Formula	Space group	System	Functional	Result
Sr4Ti3O10	I4/mmm	electrons in the conduction band	r2SCAN + SOC	Seebeck coefficient at 300 K (doping 1e+18 per cm³) -532 μV/K; Seebeck coefficient at 300 K (doping 1e+19 per cm³) -334 μV/K; Seebeck coefficient at 300 K (doping 1e+20 per cm³) -141 μV/K; Seebeck coefficient at 300 K (doping 1e+21 per cm³) -29 μV/K
KLaSiSe4	P2_1	-	r2SCAN+rVV10 and r2SCAN	largest shear thickness coupling k2 3.8 %; largest clamped film e31f 0.27 C/m²; largest harvesting figure 0.91 GPa